First-principles data

Formula	Symmetry	Case	Method	Remark	Result
beryllium-doped AlAs (F-43m) with a dopant concentration of 6.8×10²⁰ atoms/cm³ (3.12% of the aluminum replaced)	-	periodic array of neutral dopants, at the undoped r2SCAN lattice, no spin-orbit coupling	r²SCAN	the same calculation in HSE06 missed its lab check	conductivity effective mass of the undoped host with the same number of holes in the rigid-band model 0.552 m_e; bare plasma frequency ω_p of the pristine host under rigid-band p-type doping to the same carrier density 1.31 eV
YF₃(010)	-	ligand transfer F* + Sn(acac)2 → acac* + SnF(acac), which hands acac to a top Y atom (originally bonded to 8 F), 1.66 nm² cell	HSE06-D3(BJ)//r2SCAN+rVV10	not checked against measurements	energy of the most stable bound configuration located relative to reactants at infinite separation -1.84 eV; ΔE_rxn from the most strongly bound state found to the separated products 1.49 eV
clean InAs(110)	-	band of the umbrella of CH3 bonded to Si (3 modes per cell) at the reacting site after the step SiMe3(NMe2) → SiMe3* + NMe2*, 1.6 nm² cell	GGA-PBEsol	the product may have lower forms	intensity-weighted mean harmonic frequency 1185 cm⁻¹
gaseous SbEt2	-	name: diethylantimony	G0W0@ωB97X-D3(BJ)//ωB97X-D3(BJ)	not checked against measurements	ionisation energy of occupied level 1, counted from the highest, degenerate levels grouped 7.6 eV; ionisation energy of occupied level 2, counted from the highest, degenerate levels grouped 8.8 eV; ionisation energy of occupied level 3, counted from the highest, degenerate levels grouped 9.1 eV; ionisation energy of occupied level 4, counted from the highest, degenerate levels grouped 10.1 eV; ionisation energy of occupied level 5, counted from the highest, degenerate levels grouped 12.7 eV; ionisation energy of occupied level 6, counted from the highest, degenerate levels grouped 13.1 eV
polar orthorhombic (Pca21) HfO2 with Y on 3.12% of the cation sites and H on 1.56% of the anion sites	-	stress-free, one quasi-random Hf31YO63H cell	r²SCAN	-	ε_r^S (static, mean) 21.5; long-axis (a) static dielectric constant, strain-clamped 19.0; ε_22^S (static) 23.3; static dielectric tensor component ε_33 at fixed strain, with 3 along the polar axis c 22.3
Mg3CdTe4	P-43m	B on Te's site, an ordered alloy	r2SCAN+rVV10	the spin is unsure	number of unpaired electrons in the +4 charge state 1; number of unpaired electrons in the +3 charge state 0.0; number of unpaired electrons in the +2 charge state 1; number of unpaired electrons in the 0 charge state 3; number of unpaired electrons in the -1 charge state 2; number of unpaired electrons in the -2 charge state 1
Fe	No. 229	Ni_Fe at the 1/2⟨111⟩ edge dislocation, Burgers vector 1/2⟨111⟩, line along ⟨112⟩, glide plane (110), one defect per 7.0 Å of line	r2SCAN on RPBE geometries	this method missed its lab check; relaxed with another moment than this method's; functionals differ widely in iron	defect–dislocation binding energy, positive for attraction 0.09 eV
pristine AlN(10-10)	-	ordered monolayer of the phosphonic acid C12H24F3O3P (R-PO(OH)2 → RPO3H* + H*, R = 12,12,12-trifluorododecyl, H* on a surface anion)	rev-vdW-DF2	this kind of calculation missed its lab check; at one density or more, protons moved, so the layer isn't quite the equation's product; at one density or more, the molecules pull a cation off the surface, and may etch it	optimal packing density among 2.59, 3.24 and 4.32 (lowest energy per molecule) 3.24 molecules/nm²
La interstitial in a-W₄N	-	relaxed from the largest voids, mean over sites	r²SCAN	a learned potential made the glass	La Bader charge in the transition state for the lowest-barrier migration hop 1.12 e; V_B(La) at the TS of the lowest-E_a hop 18.5 Å3; local moment on the La atom at the top of the lowest migration barrier 0 μ_B; distance between La and the closest neighboring atom at the saddle point of the lowest-barrier jump 2.44 Å
the aqueous equilibrium [Ce(C4H4O6)(H2O)6]²⁺ ⇌ [Ce(C4H4O6)(OH)(H2O)4]⁺ + H2O + H⁺	-	ligand, in any protonation state: L-tartrate	LC-ωPBE-D3(BJ)/SMD//B3LYP-D4 with no outer waters and a literature proton hydration energy	the same calculation in ωB97M-V/SMD missed its lab check; the method's mean absolute error on like measurements is 4.1 log units	pKa value at 25 °C -1.4
ZnGaInO₄	No. 10	complex of tin substituting for gallium and a vacancy on the indium sublattice, with its cations ordered, on the In site with 6 O neighbours at a mean 2.19 Å, net spin 2 μB at charge 0 and 1 μB at charge -1	r²SCAN	one charge is never the lowest (negative U); the same atoms are lower as another defect; such energies were too low in their lab check	vertical luminescence energy for conduction-band electron capture, initial defect charge 0 1.17 eV; optical ionization energy (vertical) for hole detrapping from charge 0 0.62 eV
In-Zn-O in the amorphous phase (In:Zn at. ratio 1:1)	-	Zn atom (bonded to 4 O; 2.35 Å from the defect) at an O vacancy (charge +2; the missing O was bonded to 2 In and 2 Zn; nearest metals In at 2.1 Å, In at 2.2 Å, Zn at 2.4 Å, Zn at 2.7 Å and Zn at 3.3 Å)	r²SCAN	not checked against measurements; a learned potential made the glass; without the cell's charged background, about 0.2 eV higher per unit of positive charge; with the core hole its sign may differ	Zn 1s binding energy shift without final-state effects, relative to the Zn average in the defect-free film 0.22 eV; initial-state Zn 1s core-level binding energy shift relative to the same atom in the defect-free structure -0.18 eV
α-quartz SiO₂	No. 154	complex of aluminum substituting for silicon and carbon substituting for silicon, in its lowest form at each charge	HSE06	the supercell may bias an open shell's anisotropy; not checked against measurements	CTL (+1/0) referenced to the valence band edge, cell volume changed hydrostatically by -1.5% 0.451 eV; CTL (+1/0) referenced to the valence band edge, cell volume changed hydrostatically by +1.5% 0.428 eV; (+1/0) charge transition level above the VBM at -2% biaxial strain in the (001) plane 0.488 eV; (+1/0) charge transition level above the VBM at +2% biaxial strain in the (001) plane 0.378 eV; Fermi level above E_V at which the stable charge state changes between +1 and 0, for the lowest-energy defect orientation at -1% strain under uniaxial stress along [100] 0.454 eV; Fermi level above E_V at which the stable charge state changes between +1 and 0, for the lowest-energy defect orientation at +1% strain under uniaxial stress along [100] 0.426 eV
4H-SiC	-	complex of arsenic substituting for silicon and beryllium substituting for silicon, 4H polytype, charge -1, on the Si site with 4 C at 1.89 to 1.90 Å, atom: As with 4 C at 1.88 to 1.95 Å, part of the defect	r²SCAN	-	net Bader charge on As in the ground state 1.30 e
individual sulfur adatom on the surface of monolayer 1T-SnS₂	-	-	GGA-PBEsol	not checked against measurements	adsorption energy referenced to the isolated gas-phase atom (negative if bound) -2.506 eV
rutile SnO2	P42/mnm	Ni on Sn's site, net spin 1 μB at charge +1 and 0 μB at charge 0	HSE06	from an extrapolated curve; such values missed their lab check	lattice relaxation energy in charge state +1, starting from the relaxed structure of charge state 0 0.90 eV; electron–phonon coupling strength (Huang–Rhys factor) in charge state +1, from the geometry of charge state 0 27
sublimation Hf2(C6H15NSi)2(NMe2)4(s) → Hf2(C6H15NSi)2(NMe2)4(g) (C6H15NSi has SMILES CC[Si]([N-2])(CC)CC)	-	molecular crystal, space group P21/c, 2 formula units per primitive cell, hypothetical packing copied from the Ti analogue	rev-vdW-DF2	this method missed its lab check on differences between like compounds	vibrational zero-point energy of the vapour relative to the solid -2.8 kJ/mol
the reaction Ni(EtCp)2(g) + SiH4(g) → NiSi(s) + EtCpH(g) + cyclo[C(CHCH3)CHCHCHCH](g) + 2 H2(g)	-	EtCpH: 1-ethylcyclopentadiene	r2SCAN+rVV10//rev-vdW-DF2	this method missed its lab check, putting depositions too far uphill	ZPE-uncorrected reaction energy (electronic energies only) -0.40 eV; reaction free energy ΔG(T = 200 °C, p_i = 1 bar for each gas) -1.76 eV; reaction free energy ΔG(T = 300 °C, p_i = 1 bar for each gas) -2.01 eV; reaction free energy ΔG(T = 400 °C, p_i = 1 bar for each gas) -2.27 eV
In-Ga-O in the amorphous phase (In:Ga at. ratio 1:5)	-	Ga atom (bonded to 4 O; 3.42 Å from the defect) at an O vacancy holding one H (charge +1; as H on metal; the missing O was bonded to 3 Ga; nearest metals Ga at 1.9 Å, Ga at 2.2 Å, Ga at 2.5 Å, Ga at 3.4 Å and Ga at 3.4 Å)	HSE06 on r2SCAN geometries	such values missed their lab check; a learned potential made the glass; includes a lasting rearrangement of the glass	⁷¹Ga quadrupolar coupling constant C_Q 23.4 MHz
interstitial O near the interface of Hf0.5Zr0.5O2/SiO2 on Si(001)	-	1.9 Å into the amorphous Hf0.5Zr0.5O2 from interface 3, the second interface of SiO2 with Hf0.5Zr0.5O2, bonded to 1 Hf + 1 O + 1 Zr at charge 0, bonded to 1 Hf + 1 Zr at charge -2	TASK	one site in one model; shallow levels aren't counted; includes a wider rearrangement of the stack; the defect moves or rebonds away from this site; its depth differs with its charge	charge state stable for all Fermi levels in the Si band gap -2 e
adatom of K on free-standing pentagonal monolayer PdSe₂	-	-	r2SCAN+rVV10 + spin-orbit coupling	such values missed their lab check	(+1/0) level relative to the valence band maximum 0.97 eV; (+1/0) level's depth below the conduction band minimum 0.63 eV; CTL (+1/0) w.r.t. vacuum -4.64 eV; (0/-1) level relative to the valence band maximum 1.76 eV; (0/-1) level's depth below the conduction band minimum -0.15 eV; CTL (0/-1) w.r.t. vacuum -3.85 eV
transition state of the gas-phase silylation Ir(hfac)(CO)2 + SiH4 → Ir(SiH3)(CO)2 + Hhfac	-	singlet path, step 2 of 2; Hhfac: hexafluoroacetylacetone (enol), hfac: hexafluoroacetylacetonate	ωB97X-D3(BJ)	-	magnitude of the imaginary wavenumber 79 cm⁻¹; length of the additional Ir-H bond between the two reactants 1.59 Å; MBO of the extra Ir–H bond between the two reactants 0.81; Σq_Hirshfeld (atoms of reactant 1) 0.02 e
bare tetragonal SrTiO3(001), SrO-ended	-	ordered monolayer of the carboxylic acid C19H38O2 (R-COOH → RCOO* + H*, R = octadecyl, H* on a surface anion)	rev-vdW-DF2	not checked against measurements; a small difference, which magnifies errors	grafting energy per additional molecule between grafting densities of 3.30 and 4.95 nm⁻² (negative = favourable) -2.9 eV
amorphous 2:1:3 indium-gallium-zinc oxide	-	O atom (bonded to 1 In and 2 Ga; 3.99 Å from the defect) at an O vacancy holding one H (charge -1; as H on metal; the missing O was bonded to 1 In and 3 Zn; nearest metals In at 1.6 Å, Zn at 2.0 Å, Zn at 2.0 Å, Zn at 2.2 Å and Zn at 3.1 Å)	r²SCAN	such values missed their lab check; a learned potential made the glass; it may ionize in a larger cell; metals trap two of the electrons, and in HSE06 such forms are almost never as stable as charge +1	¹⁷O quadrupolar coupling constant C_Q 4.81 MHz; quadrupolar asymmetry 0.10